Computed values

| Compound | System | Method | Remark | Result |
|---|---|---|---|---|
| entrance-channel complex of the gas-phase MoO$_2$Br$_2$ + Al(C$_2$H$_5$)$_3$ → MoO$_2$(C$_2$H$_5$)Br + Al(C$_2$H$_5$)$_2$Br exchange reaction | spin singlet | ωB97X-D3(BJ) | - | Al-Br distance (bond that the reaction forms) 5.07 Å; Al-Br Mayer bond order (bond that the reaction forms) 0.00 |
| the gas-phase reaction ZrEt3 → ZrEt2 + Et | - | a collision-limit estimate on ωB97M-V//PBE0-D3(BJ) | not checked against measurements; a ground state's spin is unsure | log10 of an upper bound on the high-pressure rate constant in s⁻¹ (200 °C) -12.2; log10 of an upper bound on the high-pressure rate constant in s⁻¹ (300 °C) -6.9; log10 of an upper bound on the high-pressure rate constant in s⁻¹ (400 °C) -3.1 |
| oxygen-deficient Mg-doped rutile TiO$_2$ (1 Ti-site Mg and 1 O vacancy in 8 f.u.) | lowest-energy config. found, (001) film, ε$_{biaxial}$ = -2%, SG Cm, ideal rutile axes a ≤ b | r²SCAN+rVV10 | not checked against measurements; undoped rutile TiO2 comes out much too soft; includes local shifts around the defects | mean polar displacement of Ti along a 0.005 Å; mean polar displacement of Ti along b 0.005 Å; mean polar displacement of Ti along c 0.094 Å |
| (0001) face of bare ruthenium | ordered monolayer of the carboxylic acid C5H10O2 (R-COOH → RCOO* + ½ H2, R = butyl) | rev-vdW-DF2 | this kind of calculation missed its lab check | packing density with the lowest energy per molecule (out of 3.97, 4.54 and 5.29) 4.54 molecules/nm² |
| Si dangling bond backed by two C and one N near the nitrided SiO$_2$/4H-SiC(11$\bar{2}$0) interface | 0.6 Å into the 4H-SiC from interface 1, total charge 0, reaction: Si• + HCl → Si-Cl + H | HISS | one path at one site in one model; not checked against measurements | energy of the transition state relative to the neutral dangling bond alone and HCl in the gas 0.93 eV; reaction energy from separated reactants to separated products 0.04 eV |
| amorphous Ta2O5 with 4.7 OH per nm² | reaction [C4H9S]* + Ru(tmm)(CO)3 → [C4H9S]Ru(tmm)(CO)2* + CO (Ru(tmm)(CO)3 = tricarbonyl(trimethylenemethane)ruthenium) at a full inhibitor layer of butanethiol (bound by BuSH + OH* → C4H9S* + H2O; 3.1 per nm²), 1.27 nm² cell, gas at 10 Pa | transition-state theory on HSE06-D3(BJ)//r²SCAN+rVV10 | not checked against measurements; an unconfirmed saddle; one patch of a glass that a learned potential made; the slab has a lower form; with estimated vibrations | log10 of the net rate per site in s⁻¹, ignoring competing reactions (150 °C) -16.7; log10 of the net rate per site in s⁻¹, ignoring competing reactions (250 °C) -13.7; log10 of the net rate per site in s⁻¹, ignoring competing reactions (350 °C) -11.6 |
| gaseous CuCp(CNMe) | name: (cyclopentadienyl)(methyl isocyanide)copper | PBE0-D3(BJ)//ωB97X-D3(BJ) | not checked against measurements; the ion is at best metastable; a dipole-bound anion wouldn't show in this basis | adiabatic electron affinity 0.06 eV |
| surface reaction TiBr$_4$* + AlH$_3$* → AlH$_3$Br* + TiBr$_3$* on the Al-terminated γ-TiAl(110) surface | - | rev-vdW-DF2 | this method missed its lab check; a lower path, on which other bonds change too, may exist | activation barrier from the separately adsorbed reactants 1.03 eV |